Calculated properties

Task: estimate the DFT (r2SCAN) result for As2 Ni2 Sr1 (space group I4/mmm) (-1.5% biaxial strain in the (100) plane) (remark: without LO-TO splitting).
Answer: highest phonon wavenumber at q = 0 (without LO–TO splitting) 248 cm⁻¹

Q: What does DFT (PBEsol) give for Al1 As1 B5 P5 (space group Pm) (remark: without LO-TO splitting)?
A: The highest phonon wavenumber at q = 0 (without LO–TO splitting) is 753 cm⁻¹.

Q: What does DFT (PBEsol) give for Ge1 Sc3 Se2 (space group Immm) (+3% uniaxial strain along [100]) (remark: without LO-TO splitting)?
A: The highest phonon wavenumber at q = 0 (without LO–TO splitting) is 258 cm⁻¹.

Task: estimate the DFT (r2SCAN) result for C8 Pb1 Si7 (space group R3m) (remark: without LO-TO splitting).
Answer: highest phonon wavenumber at q = 0 (without LO–TO splitting) 961 cm⁻¹

Q: What does SevenNet-0 (machine-learned potential) give for Hf1 Y1 Zn2 (space group P4/mmm) (remark: without LO-TO splitting)?
A: The highest phonon wavenumber at q = 0 (without LO–TO splitting) is 127 cm⁻¹.

Task: estimate the DFT (r2SCAN) result for Al1 Ca1 F6 (space group Fm$\bar{3}$m) (remark: without LO-TO splitting).
Answer: highest phonon wavenumber at q = 0 (without LO–TO splitting) 600 cm⁻¹

Q: What does hybrid DFT (HSE06) give for Ni1 Sn4 (space group I4/mmm) (-2.4% biaxial strain in the (001) plane) (remark: without LO-TO splitting)?
A: The highest phonon wavenumber at q = 0 (without LO–TO splitting) is 185 cm⁻¹.

Task: estimate the MACE-MPA-0+D3(BJ) (machine-learned potential) result for Ag3 Hf1 Na1 S4 (space group P$\bar{4}$3m) (remark: without LO-TO splitting).
Answer: highest phonon wavenumber at q = 0 (without LO–TO splitting) 362 cm⁻¹